CsSrAsTe3 in P21/c, (11-1) surface | r2SCAN+rVV10 | surface energy: 0.3 J/m²